Calculated properties

With r2SCAN+rVV10 shifted to the HSE06 gap, we obtain for InBr (I4₁/amd, #141) a refractive index at 589 nm (E ⊥ c) of 3.28 and an index of refraction for c-polarized light (589 nm) of 3.11.